Crystal  Symmetry  Theory  Bulk modulus [GPa]
Mg2Pd2Pt4B  I4/mmm, no. 139  PET-OMat-S (machine-learned potential)  168